{"formula": "cubic yttrium oxide", "case": "Mn atom occupying an Y lattice site, charge -1, spin 5/2, on the Y site with 6 O at a mean 2.28 Å, about S6 symmetry, nucleus: Mn with 6 O at 2.30 Å, part of the defect and with the most spin", "xc": "HSE", "remark": "transition-metal guests' couplings missed their lab check; the orbital term is left out, and may be large", "⁵⁵Mn A-tensor principal component (smallest in magnitude) [MHz]": -158, "⁵⁵Mn A-tensor principal component (middle by magnitude) [MHz]": -158, "strongest principal component of the manganese-55 hyperfine interaction [MHz]": -163, "core-polarization contribution to the ⁵⁵Mn isotropic hyperfine constant [MHz]": -241}